First-principles data

* [CoF₃(H₂O)₂]⁻ dissolved in water, trigonal bipyramidal, quartet: B3LYP-D4/C-PCM with no outer waters minimum bond length r_min(Co–F) 1.938 angstrom, longest bonded Co–F distance 1.945 angstrom, r_min(Co–O_water) 2.172 angstrom, longest Co–OH2 bond length 2.313 angstrom